Simulation summary

We ran BLYP on NiS (Fm-3m) and found that its total DOS at the Fermi energy is 0.781 states/eV per atom and its avg. Fermi velocity v_F is 6.156 10⁵ m/s.
We ran PBE on La3CeO4 (Amm2) (at 15 GPa) and found that its total DOS at the Fermi energy is 0.219 states/eV per atom, its spin polarization near E_F is 67.83 % and its largest atomic spin magnetic moment is 0.852 μ_B.
We ran WC on AuMn (Pm-3m) (remark: not the ground state) and found that its total DOS at the Fermi energy is 0.526 states/eV per atom, its avg. Fermi velocity v_F is 7.033 10⁵ m/s, its spin polarization near E_F is -44.22 %, its modulus of rigidity (Hill average) is 39.58 GPa, its VRH-averaged elastic modulus E is 108.0 GPa and its elastic stiffness coefficient c11 is 150.7 GPa.
We ran PBE on Bi2RuFeO6 (R3) (+1% (0001) biaxial strain) and found that its total DOS at the Fermi energy is 0.428 states/eV per atom, its spin polarization near E_F is -99.70 % and its largest atomic spin magnetic moment is 3.811 μ_B.
When Heusler MgNi2In is calculated with PBEsol, the total DOS at the Fermi energy is 0.598 states/eV per atom and the avg. Fermi velocity v_F is 5.902 10⁵ m/s.
We ran RPBE on ordered NiGe0.5Si0.5 (P2_1/m) (at 8 gigapascals) and found that its total DOS at the Fermi energy is 0.246 states/eV per atom.
When InBNSb (P3m1) (-0.75% (11-20) biaxial strain) is calculated with PBEsol, the total DOS at the Fermi energy is 0.150 states/eV per atom, the strain energy is 1.420 meV per atom and the average in-plane stress (σ_xx + σ_yy)/2 (tensile > 0) is -1.702 GPa.
We ran LDA on NiZnSn2 (P-3m1) (-3% (0001) biaxial strain) and found that its total DOS at the Fermi energy is 0.373 states/eV per atom, its avg. Fermi velocity v_F is 9.088 10⁵ m/s and its average in-plane stress (σ_xx + σ_yy)/2 (tensile > 0) is -6.470 GPa.